[PBEsol] Co2NiCuAl4 (space group Pmm2): DOS within ~0.2 eV of E_F = 0.391 states/eV per atom, Hill shear modulus = 91.67 GPa, Hill Young's modulus E_H = 233.6 GPa, Hill-averaged Poisson ratio = 0.274, v_L (polycrystal) = 6.921 km/s, polycrystalline transverse sound velocity = 3.861 km/s